At the optB88-vdW//r2SCAN+rVV10 level, the reaction TiI4 → TiI3* + I* at a full inhibitor layer of aniline (bound by aniline → C6H6N* + ½ H2; 5.4 per nm²), less one molecule per cell, on Cu(111) (clean surface) (A = 1.48 nm² per cell) (remark: not checked against measurements) shows a transition-state energy (relative to the separated reactants) of 0.25 eV, an activation barrier (from the adsorbed state) of 0.90 eV, a shift of the transition-state energy by the inhibitor (inhibited less uninhibited surface, each at its best site) of 2.30 eV and a reaction energy (from the separated reactants to the adsorbed products) of -0.44 eV.
According to r2SCAN+rVV10, the reaction [C6H6N]* + Mo(CO)6 → [C6H6N]Mo(CO)5* + CO at a full inhibitor layer of aniline (bound by aniline → C6H6N* + ½ H2; 4.5 per nm²) on TiN (100), bare (A = 1.78 nm² per cell) (remark: not checked against measurements; from a constrained structure, not a true saddle) has a transition-state energy (relative to the separated reactants) of 4.83 eV and an activation barrier (from the adsorbed state) of 5.15 eV.